First-principles data

[r2SCAN meta-GGA] Sr2CrO3H in Immm, No. 71 (remark: not the ground state): density of states N(E) averaged over approximately E_F ± 0.2 eV = 0.088 states/eV per atom, spin polarisation near the Fermi level = 100 %, modulus of rigidity (Hill average) = 76.03 GPa, Hill-averaged Young's modulus = 188.2 GPa, maximum atom-resolved spin moment = 2.338 μB, Poisson's ratio (Hill) = 0.237